vanadium dioxyfluoride (space group P2$_1$/c, no. 14), (10$\bar{1}$) slab | r2SCAN+U+rVV10 | surface formation energy: 0.5 J/m2
AlB2-type magnesium diboride, (10$\bar{1}$1) slab | r2SCAN+rVV10 | surface formation energy: 2.1 J/m2
Ti$_2$Ir$_3$Ga (space group C2/m, no. 12), (100) slab | PBEsol | surface formation energy: 2.4 J/m2
Pt$_2$In$_3$ (space group P$\bar{3}$m1, no. 164), (01$\bar{1}$1) slab | r2SCAN | surface formation energy: 0.9 J/m2
TlAg$_{31}$S$_{16}$ (space group Imm2, no. 44), (001) slab, another cut | r2SCAN | surface formation energy: 0.3 J/m2
CuAl$_2$PN$_4$ (space group I$\bar{4}$2m, no. 121), (101) slab | r2SCAN | surface formation energy: 2.3 J/m2
Ca$_2$VWO$_6$ (space group P2$_1$/c, no. 14), (11$\bar{1}$) slab | r2SCAN+U | surface formation energy: 1.4 J/m2
niobium-germanium (space group P1, no. 1), (1$\bar{1}$0) slab | r2SCAN | surface formation energy: 1.8 J/m2
Sc$_3$In(AsO$_4$)$_4$ (space group P$\bar{4}$m2, no. 115), (210) slab | r2SCAN | surface formation energy: 0.9 J/m2
Be$_5$O$_4$Te (space group C222$_1$, no. 20), (010) slab | r2SCAN | surface formation energy: 0.1 J/m2
Si$_5$O$_4$N$_4$ (space group Pmn2$_1$, no. 31), (110) slab | r2SCAN | surface formation energy: 2.2 J/m2
Hg$_3$V$_2$O$_6$ (space group P$\bar{1}$, no. 2), (1$\bar{1}$0) slab | r2SCAN+rVV10 | surface formation energy: 0.5 J/m2
Rb$_2$HgI$_2$Cl$_2$ (space group P2$_1$/m, no. 11), (010) slab | r2SCAN+rVV10 | surface formation energy: 0.2 J/m2
MnGa3Nb11MoO36 (space group P1), (1-10) surface | r2SCAN | surface formation energy: 0.7 J/m2
PtRuP8F24 (space group R3m), (10-14) surface | r2SCAN+rVV10 | surface formation energy: 0.1 J/m2
Cs$_2$Na$_3$WAs$_3$Se (space group P2$_1$/c, no. 14), (011) slab | r2SCAN | surface formation energy: 0.3 J/m2
ZrMnAl (space group Cmcm, no. 63), (001) slab | r2SCAN | surface formation energy: 1.8 J/m2
HfZn (space group Pm-3m), (111) surface | r2SCAN | surface formation energy: 2.1 J/m2
RbKCuVTe4 (space group P2/c), (031) surface | r2SCAN+rVV10 | surface formation energy: 0.3 J/m2
Cs$_6$Ga$_{12}$Ge$_{13}$Si$_4$Sb$_5$ (space group F$\bar{4}$3m, no. 216), (111) slab | r2SCAN+rVV10 | surface formation energy: 0.6 J/m2
K$_2$Cd$_3$Te$_4$ (space group C2/c, no. 15), (010) slab | r2SCAN+rVV10 | surface formation energy: 0.3 J/m2
CeMgV$_2$O$_8$ (space group C2/m, no. 12), (11$\bar{2}$) slab | r2SCAN | surface formation energy: 0.5 J/m2
WMoB$_8$ (space group P$\bar{6}$m2, no. 187), (20$\bar{2}$1) slab | r2SCAN | surface formation energy: 3.0 J/m2
YbTi$_8$O$_6$ (space group C2/m, no. 12), (101) slab | r2SCAN | surface formation energy: 1.5 J/m2
HfZr3O (space group Pm-3m), (100) surface | r2SCAN+rVV10 | surface formation energy: 1.9 J/m2
F27 H24 Mg8 N6 Ru1 Tl3 (space group P1), (100) surface | r2SCAN (remark: perhaps lowered by a distortion) | surface formation energy: 0.7 J/m2
Li2MgNi (space group F-43m), (221) surface, no spin | r2SCAN | surface formation energy: 0.9 J/m2
NaY$_2$Rh$_2$O$_7$ (space group Cmc2$_1$, no. 36), (011) slab | r2SCAN+rVV10 (remark: may be polar) | surface formation energy: 1.5 J/m2
HfTa$_2$Co$_2$CuInSn$_2$ (space group Imm2, no. 44), (121) slab, no spin | r2SCAN (remark: may be polar) | surface formation energy: 2.2 J/m2
Y$_7$ScO$_{12}$ (space group C2/c, no. 15), (11$\bar{1}$) slab | r2SCAN | surface formation energy: 1.3 J/m2
ZnGa$_2$GeAs$_4$ (space group I$\bar{4}$, no. 82), (121) slab | r2SCAN | surface formation energy: 0.7 J/m2
Sr$_3$Ti$_{14}$N$_{21}$ (space group P3, no. 143), (2$\bar{1}$$\bar{1}$1) slab | r2SCAN | surface formation energy: 1.2 J/m2